Calculated properties

Re2MoO9 [Cmmm, no. 65]
functional: PW91
formation enthalpy: -1.76 eV/atom

TiMoGe2Si2 [C2], +1.2% biaxial strain in the (100) plane
functional: DFT-PBE
N(E) within ~0.2 eV of EF: 0.443 states/eV per atom

CoRh [Cmcm, no. 63]
functional: DFT-PBE
remark: not the ground state
net magnetic moment μ: 1.12 μB per atom

lanthanum lutetium oxide (LaLuO3) [P3m1, no. 156]
functional: GW (G0W0@PBE)
remark: doubtful: a single step from semilocal orbitals may not be sound here
calculated band-gap energy: 5.33 eV
measured: LaLuO3 (perovskite, Pnma): optical gap 5.6 eV

titanium monoaluminide (TiAl) [P-6m2, no. 187]
functional: DFT (LDA)
formation enthalpy: -0.28 eV/atom
measured: TiAl (P4/mmm): formation enthalpy -73 kJ/mol (from fcc Al and alpha-Ti)

In3GaAl2N6 [Cm, no. 8]
functional: DFT-PBEsol
hole effective mass (harmonic mean over directions): 0.368 mₑ

La2AuGe3Si3 [Amm2, no. 38]
functional: DFT-PBEsol
mass density: 6.821 g/cm^3
average distance from each atom to its closest neighbor: 2.579 angstrom
unit-cell parameter a: 4.168 angstrom
unit cell dimension b: 4.053 angstrom
c: 22.39 angstrom
average distance from the Au site to its 5 nearest neighbors: 2.559 angstrom

HfNb3N4 [Imm2, no. 44], +2% biaxial strain in the (100) plane
functional: DFT (r2SCAN)
calculated band-gap energy: 0.00 eV

Pb3Ti2SnO9 [Pm, no. 6], +2.25% biaxial strain in the (001) plane
functional: LAK
volume: 13.9 Å³ per atom

RbSrLaWO6 [F-43m, no. 216]
functional: DFT-PBE
remark: doubtful
hole effective mass (harmonic mean over directions): 2.062 mₑ

cubic SrSnO3 [Pm-3m]
functional: DFT-PBE
mass density: 6.074 g/cm^3
average distance from each atom to its closest neighbor: 2.226 angstrom
unit-cell parameter a: 4.112 angstrom
average distance from the Sr site to its 12 nearest neighbors: 2.908 angstrom
measured: SrSnO3 (orthorhombic, Pnma): density 6.56 g/cm³ (powder, X-ray density)

In2B3N3P2 [Cm]
functional: DFT (r2SCAN)
effective mass of electrons: 0.49 mₑ